DFT results

the gas-phase dissociative ionization e⁻ + GeS2 → GeS + S⁺ + 2 e⁻ by PBE0-D3(BJ)//ωB97X-D3(BJ) (remark: not checked against measurements) => 0 K thermochemical threshold energy 13.20 eV
isolated system of one neutral nickel atom and one neutral tin atom, lowest electronic state identified by scalar-relativistic r2SCAN => E(next) − E(lowest) for the electron configurations found at R = 1.3 Å 0.14 eV, E(next) − E(lowest) for the electron configurations found at R = 1.4 Å 0.42 eV, E(next) − E(lowest) for the electron configurations found at R = 1.5 Å 0.08 eV, E(next) − E(lowest) for the electron configurations found at R = 1.6 Å 0.40 eV, E(next) − E(lowest) for the electron configurations found at R = 1.8 Å 0.73 eV, E(next) − E(lowest) for the electron configurations found at R = 2 Å 0.57 eV
amorphous Al2O3 surface bearing 7.2 OH groups per nm², reaction [C4H10O3Si]H* + MoCl5 → [C4H10O3Si]MoCl4* + HCl at a full inhibitor layer of butyltrihydroxysilane (bound by Si(nBu)(OH)3 + OH* → SiC4H11O3* + H2O; 3.6 per nm²), less one molecule per cell,, A = 1.11 nm² per cell by r2SCAN+rVV10 (remark: not checked against measurements; one patch of a glass that a learned potential made; the reference layer relaxed to a lower form; the slab has a lower form) => saddle-point energy relative to the isolated reactants -0.32 eV, activation barrier from the adsorbed state 0.91 eV, ΔE_rxn (separated reactants → separated products) -0.70 eV
amorphous In-Ga-Zn-O (In:Ga:Zn = 2:1:2), In atom (bonded to 7 O at 2.13 to 2.40 Å), pristine, quenched model 1 by HSE06 on r2SCAN geometries (remark: such values missed their lab check, which had only other elements; a learned potential made the glass) => indium-115 quadrupolar coupling C_Q -208 MHz
an antiparallel bilayer of GaS on H-MoTe2 in AbA CbbC stacking, sites lettered from the bottom, anions in capitals, strained to a common lattice by HSE06-D3(BJ) on r2SCAN+rVV10 geometries (remark: not checked against measurements; sensitive to the layer spacing, which this method didn't relax) => energy relative to AbA BaaB stacking 14.67 meV per unit cell
a-InGaZnO4, Zn atom (bonded to 4 O; 3.73 Å from the defect) at an O vacancy (charge 0; the missing O was bonded to 2 Ga and 1 Zn; nearest metals In at 2.1 Å, Zn at 2.1 Å, Ga at 2.2 Å, Ga at 2.9 Å and In at 3.2 Å) by HSE06 on r2SCAN geometries (remark: such values missed their lab check; a learned potential made the glass; the sign means little, as η is near 1) => ⁶⁷Zn quadrupolar coupling constant C_Q -25.5 MHz
otherwise hydrogen-terminated Si(001) 2x1 surface, reaction SiCl4(g) → SiCl3* + Cl* (dissociative adsorption; SiCl3 goes to the Ge atom and Cl to the Si atom) at the two atoms of one dimer (bare Si and bare Ge), A = 2.36 nm² per surface cell by r2SCAN+rVV10 => ZPE(TS) − ZPE(adsorbed state) 0.00 eV, zero-point vibrational energy (ZPVE) correction to the TS energy, relative to the separated reactants 0.01 eV, zero-point correction to E_ads before reaction 0.01 eV, ΔZPE of reaction (separated reactants → product) 0.03 eV
aqueous cleavage of the Ti-N bond of Ti(OOH)(OH)2-NHTi(OH)3 (a cluster model of titanium nitride in peroxide) by HO2⁻ (keeping its O-O bond), with 3 extra explicit water molecules and 1 M etchant, route where the new group first attaches to the metal by PBE0-D3(BJ)/SMD//B3LYP-D4 (remark: this method missed its lab check; the metal has fewer neighbors than in many solids, so may react far more easily than its film; the metal may hold too few waters; ωB97M-V's barriers on metals are below measured ones; forms with a further bridge, which can be much lower, were left out) => activation free energy at 25 °C (largest rise from the reactants or any earlier minimum) 39.8 kJ/mol, decadic logarithm of the Eyring–Polanyi rate per bond in s⁻¹ at 25 °C with etchant at 1 mol dm⁻³ 5.8
a free-standing (011) film of 8 cation layers cut from polar orthorhombic (Pca21) Hf0.5Zr0.5O2, polar axis c, Hf and Zr in alternate planes, with 4 H2O taken up on each face per 37 Å² cell by r2SCAN+rVV10 (remark: not checked against measurements) => distance between cation planes 1 and 2, counting from the positively polarised side 1.629 Å, distance between cation planes 2 and 3, counting from the positively polarised side 1.858 Å, distance between cation planes 3 and 4, counting from the positively polarised side 1.778 Å, distance between cation planes 4 and 5, counting from the positively polarised side 1.828 Å, distance between cation planes 5 and 6, counting from the positively polarised side 1.774 Å, distance between cation planes 6 and 7, counting from the positively polarised side 1.785 Å
amorphous In-Ga-Zn-O (In:Ga:Zn = 2:1:1), O atom (bonded to 4 In; 3.77 Å from the defect) at interstitial H (charge +1; as a hydroxyl; nearest metals Zn at 2.4 Å, Ga at 2.5 Å, In at 2.6 Å, In at 2.7 Å and In at 2.7 Å) by DFT-r2SCAN (remark: such values missed their lab check; a learned potential made the glass) => nuclear quadrupole coupling constant C_Q of ¹⁷O -2.59 MHz, η_Q 0.22
single H atom inserted into amorphous Ti37Al27C36, energetically most favourable site in one cell, with titanium neighbours 1.83, 1.94 and 1.99 Å away, ZPVE omitted by PBEsol on rescaled r2SCAN geometries (remark: not checked against measurements; a learned potential made the glass) => solution energy E_sol at the lowest-energy site (per atom, referenced to H2 gas) -0.71 eV
elementary step CHCCHCHC(ad) → CHCHC(ad) + CHC(ad) on ε-TaN(10-11) terminated by N atoms by RPBE//rev-vdW-DF2 (remark: the barrier may be far too high, as the path may not begin at the reactant's lowest pose) => reaction barrier measured from the adsorbed reactant 1.40 eV
SiO2(101) (α-cristobalite, 4.9 single silanols/nm²), band of the Si-O stretch of O bonded to Hf and Si (mixed with the Hf-O stretch of O bonded to Hf and Si; motion of the slab's own bonds; one mode per cell) at the reacting site after the step O-H* + HfCp(NMe2)3 → O-Hf(C5H5)(NMe2)2* + HNMe2, in-plane cell area of 1.6 nm² by r2SCAN+rVV10 (remark: the product may have lower forms) => average length of the stretching bonds 1.598 Å, bond-parallel Cartesian force constant k_∥ between the two bonded atoms 27.9 eV/Å², contrib. of named motion to band 59 %
amorphous In-Ga-Zn-O (In:Ga:Zn = 1:3:2), O atom (neighbours Ga at 1.87 Å (which has 4 O), In at 2.08 Å (5 O), In at 2.48 Å (6 O)), quenched sample no. 1, free of defects, convolved with a 1 eV broadening function, energies calibrated on the observed peak of ZnO by r2SCAN with half a core hole (remark: not checked against measurements; a learned potential made the glass) => maximum cross-section σ_max of the 1st of 3 O K-edge absorption peaks 1.05 Mb, σ_peak (O K-edge, 2nd of 3 peaks) 0.94 Mb, σ_peak (O K-edge XAS, peak 3 of 3) 0.76 Mb
a-AlF3, ligand transfer F* + Si(CH3)4 → CH3* + SiF(CH3)3, which hands CH3 to a top Al atom (originally bonded to 5 F), surface area of 1.39 nm² per cell by r2SCAN+rVV10 (remark: one site of one small amorphous model) => Bader atomic charge of the reacting aluminum atom in the transition-state structure 2.62 e, Bader atomic charge of the reacting fluorine atom in the transition-state structure -0.91 e, Bader atomic charge of the reacting silicon atom in the transition-state structure 2.91 e, Bader atomic charge of the reacting carbon atom in the transition-state structure -0.77 e
regular Al-O bond near the interface of Al2O3 on cation-terminated In0.5Ga0.5As(001), 1.3 Å into the amorphous Al2O3 from interface 1, the upper cation-terminated (001) face of In0.5Ga0.5As against Al2O3, total charge 0, reaction: among the atoms of Al-O + H2, a step that breaks Ga-O, O-Al, O-Al and H-H and forms Ga-H, In-O and O-H by r2SCAN+rVV10 + transition-state theory with a kT/h prefactor (remark: one path at one site in one model; a more direct path may be much lower; not checked against measurements) => log10(k_rev/s⁻¹) with zero-point energy correction at 125 °C 1.5, log10(k_rev/s⁻¹) with zero-point energy correction at 400 °C 6.4
amorphous In-Ga-Zn-O (In:Ga:Zn = 1:3:6), Zn atom (neighbours O at 1.91, 1.96, 1.98 and 2.01 Å; nearest metal Zn at 2.86 Å; 3.26 Å from the defect) at interstitial H (charge 0; as H on metal; nearest metals Ga at 1.8 Å, Ga at 2.5 Å, Zn at 2.7 Å, Zn at 3.1 Å and Zn at 3.3 Å) by DFT-r2SCAN (remark: a learned potential made the glass; the isotropic part lacks core polarization; this form is never the stable one in HSE06) => ⁶⁷Zn Fermi contact coupling constant -7.4 MHz, smallest-magnitude principal value of the ⁶⁷Zn hyperfine tensor -6.1 MHz, zinc-67 principal hyperfine parameter A of intermediate magnitude -7.5 MHz, ⁶⁷Zn HFC tensor principal value of greatest magnitude -8.7 MHz
adsorbate-free (111) surface of CoSi2 with Si/Co/Si as its top three atomic layers, F atom (bonded to Si of the surface; one of 3 alike) of reacted SF4 (split into FS (on Co and Si) and 3 × F (on Si)), 0.91 nm⁻² coverage by RPBE ΔSCF on r2SCAN+rVV10 geometries (remark: not checked against measurements; other products may be lower) => shift in fluorine 1s binding energy, referred to the vacuum level by adding the adsorbate-free surface's work function, from the average for nonequivalent S-bonded F atoms in SF4 vapor -3.84 eV
fcc copper, complex of Pd at a substitutional site and the vacancy, most stable configuration on the diffusion path by DFT-r2SCAN (remark: a rival form or path lies close; the same calculation in PBEsol missed its lab check) => minimum principal component of the elastic dipole tensor (positive = expansive) -1.0 eV, middle principal value of the elastic dipole tensor P_ij (positive = expands the crystal) 0.2 eV, maximum eigenvalue of the elastic dipole tensor P_ij (positive = expansive) 0.5 eV
B3 aluminum antimonide, Ti interstitial, dopant-favourable growth limit, μ_Ti − μ_Ti(elemental) = -0.97 eV by r2SCAN+rVV10 with HSE06 band edges (remark: a lower state may be missing; the defect may not keep this charge in a larger cell; an unsure finite-size correction; not checked against measurements) => ΔE_f(q = +3) with the Fermi energy at the VBM 1.25 eV
atomic F adsorbed on amorphous HfO2 with 6.7 F per nm², coverage 0.84 per nm² by r2SCAN+rVV10 (remark: not checked against measurements; one small patch, and a learned potential made the glass; the surface is metastable, as it has a lower form) => E_ad (negative values indicate attraction to the surface) -2.91 eV, energy of adsorption from half an isolated F2 molecule -2.05 eV
CH2NC + O → CHNC + OH reaction with all species adsorbed on Mo(111) by harmonic transition-state theory on optB88-vdW//rev-vdW-DF2 (remark: the same calculation in rev-vdW-DF2 missed its lab check on barriers) => base-10 logarithm of the per-site forward rate constant in s⁻¹ at 200 °C and unit coverages 2.6, base-10 logarithm of the per-site forward rate constant in s⁻¹ at 300 °C and unit coverages 4.4, base-10 logarithm of the per-site forward rate constant in s⁻¹ at 400 °C and unit coverages 5.7, log10(k_rev/s⁻¹) at 300 °C, per site at unit coverages 6.7
gas-phase ion-pair formation e⁻ + TaCl5(NCMe) → TaCl5⁻ + MeCN⁺ + e⁻, NCMe: acetonitrile by PBE0-D3(BJ)//ωB97X-D3(BJ) (remark: not checked against measurements) => 0 K thermochemical threshold energy 10.14 eV
gaseous MnI(CO), name: carbonyliodomanganese by r2SCAN-D4//ωB97X-D3(BJ) (remark: not checked against measurements; an electronic state is unsure; not a one-electron transition, so may not be a spectrum's first strong band; probably a little low, as the bonds to iodine come out too short) => EA_vert 1.25 eV
BH2OC(CH3)(CHC(CH3)(O)) on Rh(211) by rev-vdW-DF2 (remark: this method missed its lab check on binding energies; some starts fell apart, so it may be short-lived) => harmonic ΔG_ads at 200 °C, 10 Pa -1.29 eV, harmonic ΔG_ads at 300 °C, 10 Pa -0.99 eV, harmonic ΔG_ads at 400 °C, 10 Pa -0.69 eV
wurtzite-structure AlN containing 12.5 at.% calcium and 12.5 at.% germanium relative to total cations, zero stress, one Al36Ca6Ge6N48 special quasirandom structure (SQS), single-domain by DFT-HSE06 (remark: not checked against measurements) => elastic modulus C11 326 GPa, elastic modulus C12 132 GPa, elastic modulus C13 105 GPa, elastic modulus C33 312 GPa, elastic modulus C44 97 GPa
diamond cubic silicon (Fd-3m, cubic), Co at a substitutional site, charge 0, spin 1/2, about C3v symmetry, nucleus: Si with 1 Co at 2.33 Å and 3 Si at 2.34 to 2.38 Å, 2.33 Å from the atom with the most spin, mean of 3 alike by r2SCAN on HSE06 geometries (remark: not fully relaxed; may be spin-contaminated) => spin density integrated over the atom's Voronoi cell -0.058 electrons
RbTe6 (C2/c, monoclinic), r2SCAN-optimized geometry with lattice parameters b < a < c by DFT-r2SCAN (remark: without dispersion, so weakly bound layers or chains may lie too far apart) => mean Fermi velocity v_F 13.3 ×10⁵ m/s
an O vacancy near the interface of SiO2 on the polar faces of 4H-SiC (model 3), 1.7 Å into the amorphous SiO2 from interface 2, the C face, (000-1), of 4H-SiC against SiO2, at a site bonded to 2 Si, Fermi level at the VBM of 4H-SiC, against O2 molecules by DFT-r2SCAN (remark: one site in one model; not checked against measurements) => ΔE_f, charge state 0 5.65 eV
Ni3Si (Pm-3m), interstitial C by DFT-PBEsol (remark: not checked against measurements) => ΔE_f relative to the most stable C site (Ni-rich limit set by E_f = 0 for a native defect) 0.00 eV, ΔE_f relative to the most stable C site (Si-rich limit set by E_f = 0 for a native defect) 0.00 eV, relative formation energy of C (most stable site = 0) at chemical potentials midway between the two limits 0.00 eV
I/Pt(111) with 5.0 I atoms nm⁻² adsorbed on the originally clean surface, reaction HI(g) → I(surface) + 1/2 H2(g), surface area of 0.80 nm² per cell by rev-vdW-DF2//r2SCAN+rVV10 (remark: r2SCAN+rVV10 missed its lab check; r2SCAN+rVV10's magnetism here may be an artefact) => avg. reaction energy, zero to current coverage -1.63 eV
gas-phase ligand exchange Rh(hfac)(CO)2 + Al(CH3)3 → Rh(CH3)(CO)2 + Al(hfac)(CH3)2, hfac: hexafluoroacetylacetonate by ωB97X-D3(BJ) => molar entropy of the transition structure for elementary step 1 of 2 on the singlet PES relative to the separated reactants (298 K, 1 bar) -191.6 J/(mol K), ZPE contribution to ΔH‡ referenced to infinitely separated reactants (singlet channel, step 1 of 2) 4.4 kJ/mol